Calculated properties

Formula	Symmetry	Method	Result
Y2CuSn	P21/m	r²SCAN	magnitude of the Y spin magnetic moment with spin-orbit coupling 0.16 μ_B; total spin magnetic moment with spin-orbit coupling 0.85 μB per formula unit
Ba3P2S8 (barium orthothiophosphate)	P-3m1	r²SCAN+rVV10	EFG Vzz (P) -0.38 ×10²¹ V/m²; asymmetry parameter of the electric field gradient at P 0.00